{"compound": "LaIrSb", "space_group": "P31m", "system": "neutral Sb-on-Ir antisite (next to 6 La and 3 Sb), 27-atom cell", "method": "HSE", "average DOS within approximately ±0.4 eV of the Fermi level [states/eV per atom]": 0.329}
{"compound": "Fe₂PtAu", "system": "slab model of the (110) surface, about 8 Å thick, with Li for the outermost Au", "method": "GGA-PBEsol", "electron work function [eV]": 4.14}
{"compound": "W₂SeTe₃", "space_group": "P2₁/m, monoclinic", "system": "two-dimensional (2D) nanosheet, 1 layer", "method": "revTPSS", "remark": "doubtful", "EA [eV]": 3.82}
{"compound": "Ti₂CF₂ MXene", "system": "two-dimensional (2D) nanosheet, 3 layers", "method": "rVV10", "average DOS within approximately ±0.2 eV of the Fermi level [states/eV per atom]": 0.387}
{"compound": "In₂AlPSb₂", "space_group": "P3m1, trigonal", "system": "neutral antimony vacancy defect (site 1 of 4), 48-atom cell", "method": "r²SCAN", "remark": "doubtful", "net spin magnetic moment per cell [μB]": 0.335, "highest spin moment of any atom [μB]": 0.029}
{"compound": "Hf₃Zr₅N₈", "space_group": "P3m1, trigonal", "system": "zirconium-site tantalum (site 2 of 5), 6.67% Ta", "method": "r2SCAN+SOC", "average DOS within approximately ±0.4 eV of the Fermi level [states/eV per atom]": 0.257}
{"compound": "AuAg₃In₈", "space_group": "Pm3̄m, cubic", "method": "GGA-PBEsol", "lowest optical-branch frequency at the BZ center (negative for an imaginary mode) [cm⁻¹]": 50.67}
{"compound": "cobalt metal (Co)", "space_group": "Fm3̄m, cubic", "system": "(110) facet, 11.0 Å film", "method": "DFT-LDA", "net magnetization [Bohr magnetons per atom]": 1.63}
{"compound": "Sr₃Ga₃Si₂SbO₁₄", "space_group": "P321, trigonal", "system": "gallium-site cadmium, 1 in 6", "method": "Hartree-Fock", "net spin magnetic moment per cell [μB]": 1, "highest spin moment of any atom [μB]": 0.369}
{"compound": "zinc orthosilicate-II", "system": "oxygen-site bromine, 1 in 16", "method": "TM", "remark": "doubtful: it includes the strain energy of another functional's geometry", "substitution energy E_sub [eV]": 4.77}
{"compound": "Co₂PdPtNi₅", "space_group": "Cm, monoclinic", "method": "GGA-PBEsol", "average DOS within approximately ±0.4 eV of the Fermi level [states/eV per atom]": 1.288, "spin polarisation in the vicinity of the Fermi level [%]": -63.71, "Voigt–Reuss–Hill shear modulus [GPa]": 103.1, "modulus of elasticity (Hill average) [GPa]": 269.1, "highest Γ-point phonon frequency of the simulation cell [cm⁻¹]": 267.5, "highest spin moment of any atom [μB]": 1.858}
{"compound": "Y₄Bi₃", "space_group": "I4̄3d, cubic", "system": "neutral bismuth interstitial, 28-atom cell, Y-rich", "method": "r²SCAN", "formation energy E_f [eV]": 5.20}